dissociation of adsorbed Al(CH3)F into adsorbed AlF and CH3 on the Al-terminated Ni2Al3(10-11) surface by r2SCAN+rVV10//rev-vdW-DF2 (remark: this method puts whole depositions too far uphill) → reaction energy with each species adsorbed separately -0.18 eV
glassy HfO2, reaction Hf-O + H2S → Hf-SH + H-O of one molecule with one Hf-O bond, at one 2.48 Å bond picked as typical, with the attacked Hf bonded to 7 O, and the leaving O to 3 Hf at angles of 96° and 138° to the bond by PBE0-D3(BJ) on r2SCAN+rVV10 geometries (remark: the same calculation in r2SCAN+rVV10 missed its lab check on reaction energies; a learned potential made the glass; other bonds change too; the search is unsure in glasses with a metal; the molecule falls apart with no barrier; the attacked bond doesn't fully break; includes a lasting rearrangement of the glass) → E(product) − E(empty glass) − E(free molecule) 1.87 eV
the reaction TaH(NH2)Cp2* → TaHCp2(NH)* + H* on N-terminated ε-TaN(10-11) by r2SCAN+rVV10//rev-vdW-DF2 (remark: this method puts whole depositions too far uphill; an adsorbate's ring lies on the surface, and has nearly left its metal) → reaction energy with each species adsorbed separately -1.56 eV
amorphous GeSe2, reaction Ge-Se + HBr → Ge-Br + H-Se of one molecule with one Ge-Se bond, at one 2.5 Å bond picked for a low transition state, with the attacked Ge bonded to 3 Se, and the leaving Se to 2 Ge at an angle of 93° to the bond by rev-vdW-DF2 on r2SCAN+rVV10 geometries (remark: the same calculation in r2SCAN+rVV10 missed its lab check on reaction energies; a learned potential made the glass) → E(product) − E(empty glass) − E(free molecule) -0.26 eV
dissociation of BHN(C(CH3)(NCH3))(CH3)* into Me-amd* and BH* on Co(0001), Me-amd: N,N'-dimethylacetamidinate by rev-vdW-DF2 (remark: not checked against measurements) → reaction energy with each species adsorbed separately 0.62 eV
H-covered 4H-SiC(0001), reaction SiH4(g) + H* → SiH3* + H2(g) (exchange with a surface group; the molecule's Si atom gives one of its own H atoms to the leaving group, and takes the surface's) at a surface Si atom, 0.98 nm² cell by RPBE//r2SCAN+rVV10 (remark: not checked against measurements; the path's product lies well above the lowest) → energy of the separated products relative to the separated reactants 2.18 eV, reaction energy to the adsorbed product state, referenced to the separated reactants, before desorption 2.19 eV, desorption energy of the gaseous product -0.01 eV
bare monoclinic ZrO2(-111), etch step *ZrBr + HBr(g) → *ZrBr-Br + H (on 1 O), where Br is shared with Zr (HBr splitting its H-Br bond; once the site has reacted with 1 HBr), 1.33 nm² cell by r2SCAN+rVV10 (remark: not checked against measurements; other bonds change too; the product isn't quite the equation's) → reaction energy from the separated reactants to the product -1.13 eV
reaction Si3H8* → SiH3SiH2* + SiH3* on Co/Si-terminated CoSi(100) precovered with 1.9 (EtCp) per nm², 1.56 nm² cell by rev-vdW-DF2 (remark: not checked against measurements; it may split as it lands) → reaction energy with each species adsorbed separately -1.02 eV
the reaction BHN(C(CH3)(NCH3))(CH3)* → BN(C(CH3)(NCH3))(CH3)* + H* on Ru(10-11) by RPBE//rev-vdW-DF2 (remark: not checked against measurements) → reaction energy with each species adsorbed separately -0.98 eV
the reaction Ni(cyclo[CCHCHCHCH])* → Ni* + cyclo[CCHCHCHCH]* on Ni/Si-terminated NiSi(010) (axes b < a < c) by optB88-vdW//rev-vdW-DF2 (remark: this method puts whole depositions too far uphill) → reaction energy with each species adsorbed separately -0.14 eV
Si0.5Ge0.5(100) with Si–Ge heterodimers capped by OH at Si and H at Ge, on alternate sides of the row, etch step (*GeH)(*Si)2Si(OH) + HBr(g) → (*Si)2SiBr(OH) + *GeH2 (HBr breaking the Si-Ge dimer bond), at a site where one Si atom starts bonded to O at 1.66, Si at 2.35, Si at 2.37, Ge at 2.47 Å, 1.22 nm² cell by HSE06-D3(BJ)//r2SCAN+rVV10 (remark: not checked against measurements; one random arrangement of the alloy) → reaction energy from the separated reactants to the product -1.12 eV
the reaction CH3CCH3* → CH3CCH2* + H* on Al-terminated NiAl(100) by RPBE//rev-vdW-DF2 (remark: not checked against measurements) → reaction energy with each species adsorbed separately -0.19 eV
Ge(111), with one H on each top Ge atom, etch step (*Ge)GeH(OH)2 → *GeH + Ge(OH)2(g) (Ge(OH)2 leaving), 1.25 nm² cell by r2SCAN+rVV10 (remark: not checked against measurements) → ΔE_rxn to the adsorbed (pre-desorption) products 0.65 eV
reaction NiO(iPr-dad)* → Ni(iPr-dad)* + O* on Ni(111), iPr-dad: 1,4-diisopropyl-1,4-diazabutadiene by rev-vdW-DF2 (remark: this method puts whole depositions too far uphill) → reaction energy with each species adsorbed separately 0.28 eV
the reaction Si2H6* → 2 SiH3* on Si-terminated tetragonal MoSi2(112) precovered with 1.8 C6H6 per nm², 1.65 nm² cell by rev-vdW-DF2 (remark: not checked against measurements; an adsorbed state may be short-lived) → reaction energy with each species adsorbed separately -0.79 eV
SiHCl* → SiCl* + H* on Rh(100) by optB88-vdW//rev-vdW-DF2 (remark: not checked against measurements) → reaction energy with each species adsorbed separately -1.17 eV
glassy InGaZnO4, reaction Ga-O + H2O → Ga-OH + H-O of one molecule with one Ga-O bond, at one 1.91 Å bond picked for a low transition state, with the attacked Ga bonded to 5 O, and the leaving O to 2 Ga and 1 In at angles of 104° and 105° to the bond by r2SCAN on r2SCAN+rVV10 geometries (remark: the same calculation in r2SCAN+rVV10 missed its lab check on reaction energies; a learned potential made the glass; other bonds change too; the search is unsure in glasses with a metal) → E(product) − E(empty glass) − E(free molecule) -0.39 eV
reaction TiCpCl* → Ti(Cp)* + Cl* on Si/Ti-terminated Ti5Si3(0001) by RPBE//rev-vdW-DF2 (remark: this method puts whole depositions too far uphill; the program warned about an electronic state) → reaction energy with each species adsorbed separately -1.10 eV
reaction SiHCl3* → SiHCl2* + Cl* on Ni-terminated δ-Ni2Si(100) (axes b < a < c) precovered with 13.4 Si per nm², 1.05 nm² cell by optB88-vdW//rev-vdW-DF2 (remark: not checked against measurements; the surface itself rearranges) → reaction energy with each species adsorbed separately -1.30 eV
SiBr3CH3* dissociation to SiBr2CH3* + Br* over Si-terminated HfSi(210) (lattice constants b < c < a) by r2SCAN+rVV10//rev-vdW-DF2 (remark: not checked against measurements) → reaction energy with each species adsorbed separately -2.04 eV
cleavage of one H atom from adsorbed CH3OH to form CH2OH* and H* on the Sc/Si termination of ScSi(010) (axes chosen so that c < a < b) by RPBE//rev-vdW-DF2 (remark: not checked against measurements) → reaction energy with each species adsorbed separately 0.10 eV
reaction Cu(CF2C(O)CHC(CF3)O)(hfac)* → Cu(hfac)* + CF2C(O)CHC(CF3)O* on Al/Cu-terminated η2-CuAl(001) (axes b < c < a), hfac: hexafluoroacetylacetonate by r2SCAN+rVV10//rev-vdW-DF2 (remark: this method puts whole depositions too far uphill) → reaction energy with each species adsorbed separately -0.96 eV
amorphous SiBCN (hydrogen content 8 at.%, cell composition Si28B24N54C8H10), reaction B-C + CH3OH → B-OCH3 + H-C of one molecule with one B-C bond, lowest found in a search over such bonds by PBE0-D3(BJ) on r2SCAN+rVV10 geometries (remark: the same calculation in r2SCAN+rVV10 missed its lab check on reaction energies; the glass is a bond-switching model; this glass's gap and easiest reactions may be those of defects; the attacked bond doesn't fully break) → E(product) − E(empty glass) − E(free molecule) -2.25 eV
reaction Al(C2H5)2(Cp)* → Al(C2H5)(Cp)* + C2H5* on Al/Cu-terminated θ-CuAl2(101) by RPBE//rev-vdW-DF2 (remark: this method puts whole depositions too far uphill) → reaction energy with each species adsorbed separately -0.22 eV
amorphous MgSiO3, reaction Mg-O + HCl → Mg-Cl + H-O of one molecule with one Mg-O bond, at one 2.1 Å bond picked as typical, with the attacked Mg bonded to 5 O, and the leaving O to 1 Si and 3 Mg at angles of 89°, 94° and 141° to the bond by r2SCAN on r2SCAN+rVV10 geometries (remark: the same calculation in r2SCAN+rVV10 missed its lab check on reaction energies; a learned potential made the glass; other bonds change too; the search is unsure in glasses with a metal; the molecule falls apart with no barrier; includes a settling of the glass itself) → E(product) − E(empty glass) − E(free molecule) 0.22 eV
amorphous SiO2 surface with 4.1 OH nm⁻², etch step (*O)3Si(OH) + HF(g) + NH3(g) → (*O)2SiF(OH) + *OH + NH3(g) (HF breaking the Si-O back bond, with NH3 as the proton's relay), at a site where one Si atom starts bonded to O at 1.59, O at 1.61, O at 1.64, O at 1.65 Å, 1.45 nm² cell by RPBE//r2SCAN+rVV10 (remark: not checked against measurements; one patch of a glass that a learned potential made; one site of one small amorphous model; the surface is metastable, as it has a lower form) → ΔE (separated reactants → separated products) -1.20 eV, minimum ΔE_rxn over the sites sampled (separated reactants → separated products) -1.25 eV, reaction energy to the adsorbed products, referenced to the separated reactants, excluding desorption -1.64 eV, product desorption energy 0.43 eV
glassy LaAlO3, reaction La-O + CH3OH → La-OCH3 + H-O of one molecule with one La-O bond, at one 2.68 Å bond picked as typical, with the attacked La bonded to 6 O, and the leaving O to 1 Al and 3 La at angles of 92°, 100° and 141° to the bond by rev-vdW-DF2 on r2SCAN+rVV10 geometries (remark: the same calculation in r2SCAN+rVV10 missed its lab check on reaction energies; a learned potential made the glass; other bonds change too; the search is unsure in glasses with a metal; the attacked bond doesn't fully break) → E(product) − E(empty glass) − E(free molecule) 1.73 eV
the reaction O2* → 2 O* on Ir(211) precovered with 1.6 (Cp) per nm², 1.82 nm² cell by rev-vdW-DF2 (remark: not checked against measurements) → reaction energy with each species adsorbed separately -2.61 eV
the reaction Si(CH3)(OC(CH3)(CHC(CH3)(O)))* → SiOC(CH3)(CHC(CH3)(O))* + CH3* on Pt(111) by r2SCAN+rVV10//rev-vdW-DF2 (remark: not checked against measurements) → reaction energy with each species adsorbed separately 0.58 eV
dissociation of adsorbed NH3 into adsorbed NH2 and H on Mo(321) with 2.4 preadsorbed Cp ligands per nm², 1.67 nm² cell by rev-vdW-DF2 (remark: not checked against measurements; the layer rearranges into a lower form than its reference; the layer has a lower arrangement that the search missed) → reaction energy with each species adsorbed separately -1.41 eV
dissociation of adsorbed SiH2I2 into adsorbed SiHI2 and adsorbed H on the Si-terminated (011) surface of IrSi (b < a < c setting) precovered with 8.9 Cl per nm², 1.57 nm² cell by rev-vdW-DF2 (remark: not checked against measurements; it may split as it lands) → reaction energy with each species adsorbed separately -1.20 eV
SiH2I2(ads) → SiHI2(ads) + H(ads) on WSi2(112) (tetragonal, Si termination, I precoverage 5.6 nm⁻²), 1.24 nm² cell by rev-vdW-DF2 (remark: not checked against measurements; the surface itself rearranges; the layer rearranges into a higher form than its reference, and a lower one may exist; the layer has a lower arrangement that the search missed; may include a further rebuilding of the surface) → reaction energy with each species adsorbed separately 0.29 eV